Simulation summary

compound, space group, system, method, result
Si3C2Sn, "P3m1, No. 156", -1.2% equibiaxial strain in (0001), DFT (PBE), mean atomic volume 15.7 Å3/atom
Y-Nb compound YNb, "Cm, No. 8", -, DFT (PBEsol), ΔH_f 0.31 eV per atom
Nb3SnSe2S6, -, sheet, DFT (PBE), vacuum work function 5.42 eV
TaWMoP3 (tantalum tungsten molybdenum phosphide), "R3, No. 146", -, DFT (PBE), ΔH_f -0.69 eV per atom